Simulation summary

With PBE+D3(BJ), we obtain for GaSn11 (Cm) a density of states within about 0.4 eV of the Fermi level of 0.458 states/eV per atom.

Calculations on ordered W0.5Mo0.5N (Pnnm) with AM05 (remark: doubtful: the cells may differ in a second way, such as a distortion that only some of them made, so their differences needn't come from the stated change) yield a density of states within about 0.4 eV of the Fermi level of 0.453 states/eV per atom.

Calculations on TaNbW2S4Se4 (P-6m2) (biaxially strained by +0.8% in the (0001) plane) with optB88-vdW yield a density of states within about 0.4 eV of the Fermi level of 0.414 states/eV per atom.

Calculations on Na9Ga4 (Cmcm) (biaxially strained by -4.5% in the (001) plane) with DFT (LDA) yield a density of states within about 0.4 eV of the Fermi level of 0.445 states/eV per atom.

With DFT-PBEsol, we obtain for LaNi3 (R-3m) (12 GPa) (remark: doubtful) a density of states within about 0.4 eV of the Fermi level of 0.738 states/eV per atom.

With DFT-r2SCAN, we obtain for Pt3IrSi4 (Cm) (-1% [001] uniaxial strain) a density of states within about 0.4 eV of the Fermi level of 0.211 states/eV per atom, an energy relative to the unstrained cell of 1.128 meV/atom and a uniaxial stress, positive in tension of -2.467 GPa.

Calculations on Ta5NbV2C8 (P2/m) (+1.5% uniaxial strain along [100]) with DFT (LDA) yield a density of states within about 0.4 eV of the Fermi level of 0.395 states/eV per atom.

With DFT-PBE, we obtain for LaMnSi (P4/nmm) (no spin) a density of states within about 0.4 eV of the Fermi level of 1.299 states/eV per atom.